Calculated properties

Q: What does hybrid DFT (HSE06) give for the Nb_Hf–H_i center in monoclinic hafnium dioxide [P2_1/c, monoclinic] (spin-polarized, total moment 1 μB at charge state -1 and 2 μB at charge state -2, not the lowest-energy structure but a metastable one at charge state -1) (remark: the pair isn't bound at some charges; such barriers missed their lab check, and real ones can be far lower)?
A: The classical capture barrier from the configuration-coordinate curves (electron capture at charge -1) is 0.00 eV and the Marcus capture barrier (electron capture at charge -1) is 0.00 eV.